First-principles data

PW91 gives titanium disulphide in Fm-3m, #225 (at 4 GPa) (remark: doubtful: it includes the strain energy of another functional's geometry) a relative enthalpy ΔH vs. the P42/nmc polymorph of 82.24 meV per atom.